r2SCAN-D4//ωB97X-D3(BJ) run on gas-phase ion-pair formation e⁻ + Ge(OEt)4 → Ge(OEt)3⁻ + OEt⁺ (rearranged) + e⁻ (remark: not checked against measurements) finished: thermodynamic threshold energy at 0 K = 7.53 eV
ωB97M-V//ωB97X-D3(BJ) run on ionizing electron–GeCl2(OH)2 collision producing GeCl2(OH) + OH⁺ + 2e in the gas phase (remark: not checked against measurements) finished: thermodynamic threshold energy at 0 K = 17.18 eV
r2SCAN-D4//ωB97X-D3(BJ) run on gas-phase dissociative electron attachment e⁻ + Hf(tBu)(OMe)3 → Hf(OMe)3 + tBu⁻ (remark: not checked against measurements) finished: thermodynamic threshold energy at 0 K = 2.84 eV
CCSD(T)//ωB97X-D3(BJ) run on gas-phase ion-pair formation e⁻ + ZnMeEt → ZnEt⁺ + CH3⁻ + e⁻ (remark: not checked against measurements) finished: thermodynamic threshold energy at 0 K = 10.07 eV
ωB97M-V//ωB97X-D3(BJ) run on dissociative ionization of gas-phase SiF2(OSiH3) by electron impact to give SiF(OSiH3)⁺ + F + 2e⁻ (remark: not checked against measurements) finished: thermodynamic threshold energy at 0 K = 13.89 eV
CCSD(T)//ωB97X-D3(BJ) run on process IrH2Cl(g) + e⁻ → IrHCl(g) + H⁺(g) + 2e⁻ (remark: not checked against measurements) finished: thermodynamic threshold energy at 0 K = 16.76 eV
PBE0-D3(BJ)//ωB97X-D3(BJ) run on dissociative (e,2e) reaction of gas-phase GeI leading to I⁺ and atomic Ge (remark: not checked against measurements; an atom's spin-orbit lowering may be too small) finished: thermodynamic threshold energy at 0 K = 13.34 eV
PBE0-D3(BJ)//ωB97X-D3(BJ) run on dissociative (e,2e) reaction of gas-phase SrH leading to H⁺ and atomic Sr (remark: not checked against measurements) finished: thermodynamic threshold energy at 0 K = 15.39 eV
ωB97M-V//ωB97X-D3(BJ) run on gas-phase dissociative ionization e⁻ + SiMe3(nPr) → SiMe2(nPr) + CH3⁺ + 2 e⁻ (remark: not checked against measurements) finished: thermodynamic threshold energy at 0 K = 13.78 eV
PBE0-D3(BJ)//ωB97X-D3(BJ) run on gas-phase dissociative electron attachment e⁻ + c-Si6H12 → H11Si6⁻ (SMILES [SiH]1[SiH2][SiH2][SiH2][SiH2][SiH2]1) + H, parent molecule: cyclohexasilane (remark: not checked against measurements) finished: thermodynamic threshold energy at 0 K = 1.09 eV
ωB97M-V//ωB97X-D3(BJ) run on gas-phase dissociative electron attachment e⁻ + MoCp(CO)(NO) → Mo(CO)(NO)⁻ + Cp (remark: not checked against measurements; spin-contaminated) finished: thermodynamic threshold energy at 0 K = 3.40 eV
B2GP-PLYP-D3(BJ)//ωB97X-D3(BJ) run on gas-phase dissociative ionization e⁻ + RhCp(CNMe) → RhCp⁺ + CNMe + 2 e⁻, CNMe: methyl isocyanide (remark: not checked against measurements; a ground state's spin is unsure) finished: thermodynamic threshold energy at 0 K = 8.45 eV
r2SCAN-D4//ωB97X-D3(BJ) run on gas-phase dissociative ionization e⁻ + GeMe3(SiH3) → GeMe3⁺ + SiH3 + 2 e⁻ (remark: not checked against measurements) finished: thermodynamic threshold energy at 0 K = 9.32 eV
ωB97M-V//ωB97X-D3(BJ) run on gas-phase dissociative electron attachment e⁻ + As(OMe)3 → As(OMe)2⁻ + OCH3 (remark: not checked against measurements) finished: thermodynamic threshold energy at 0 K = 2.31 eV
r2SCAN-D4//ωB97X-D3(BJ) run on the gas-phase dissociative ionization e⁻ + InMe2(OMe) → InMe(OMe) + CH3⁺ + 2 e⁻ (remark: not checked against measurements) finished: thermodynamic threshold energy at 0 K = 12.48 eV
ωB97M-V//ωB97X-D3(BJ) run on dissociation of an isolated Mo(O)HCl molecule into MoHCl and O⁻ upon capture of a free electron (remark: not checked against measurements; unsure, as CCSD(T) disagrees) finished: thermodynamic threshold energy at 0 K = 5.05 eV